Computed values

Task: estimate the WC result for C49-titanium disilicide (uniaxial strain ε = +4.5% along [001]).
Answer: D(E) averaged from about 0.2 eV below to about 0.2 eV above E$_{F}$ 0.288 states/eV per atom

Task: estimate the LDA result for MgTaIr$_{2}$ (P4/mmm, No. 123).
Answer: D(E) averaged from about 0.2 eV below to about 0.2 eV above E$_{F}$ 0.574 states/eV per atom and mean Fermi velocity ⟨v$_{F}$⟩ 5.871 10⁵ m/s

Task: estimate the r2SCAN+D3(BJ) result for GeP (P-6m2).
Answer: D(E) averaged from about 0.2 eV below to about 0.2 eV above E$_{F}$ 0.356 states/eV per atom, mean Fermi velocity ⟨v$_{F}$⟩ 11.54 10⁵ m/s and energy relative to the P$\bar{3}$m1 phase 340.7 meV/atom

Task: estimate the HSE06 result for ordered InAs$_{0.5}$Sb$_{0.5}$ (P4/nmm, No. 129).
Answer: D(E) averaged from about 0.2 eV below to about 0.2 eV above E$_{F}$ 0.303 states/eV per atom